Computed values

crystal & case & method & remark & result \\
\hline
atomic S on the Ni-terminated δ-Ni2Si(100) surface & cell axes with b < a < c, 1.9 S/nm², most stable site & RPBE on rescaled rev-vdW-DF2 geometries & the same calculation in rev-vdW-DF2 missed its lab check on pure metals; the clean slab may be magnetic & adsorption energy Ead of sulfur with μ_S = E(H2S) − E(H2) (gas-phase molecules, Ead < 0 exothermic) -1.06 eV \\
one CO molecule on free-standing monolayer 1H-MoS2 with a hole of one ring (three Mo and three S columns) & - & RPBE-D3(0) on r2SCAN+rVV10 geometries & r2SCAN+rVV10 missed its lab check on the few such cases measured; the empty sheet may be in a higher spin state; the molecule can also react with the sheet & physisorption binding energy Eb (negative for a bound state) -0.114 eV \\
one Ne atom on free-standing graphene with a 16-atom hole (four rings, fused as in pyrene) whose 10 rim atoms are replaced by O & - & RPBE-D3(0) on r2SCAN+rVV10 geometries & r2SCAN+rVV10 missed its lab check on the few such cases measured & physisorption binding energy Eb (negative for a bound state) -0.042 eV \\
one Xe atom on free-standing monolayer h-BN with a 16-atom hole (four rings, fused as in pyrene) whose 10 rim atoms each carry one H & the two faces of the relaxed defect are inequivalent, one labelled upper & RPBE-D3(0) on r2SCAN+rVV10 geometries & r2SCAN+rVV10 missed its lab check on the few such cases measured & signed depth of the upper-side physisorption well (negative if bound) -0.182 eV \\